We ran r2SCAN on r2SCAN+rVV10 geometries on a surface Zr atom (bonded to 6 O, and to O of the adsorbate; 1.4 Å below the adsorbate-free surface's top heavy atom) beside intact adsorbed MoO2Cl2 on ZrO2(-111) (monoclinic, clean surface) (coverage = 0.75/nm2) (remark: at best metastable, as a reacted form is lower) and found that its Bader charge of Zr (ground state) is 2.65 e and its Bader charge of Zr (with the core hole, counting its charge) is 2.70 e.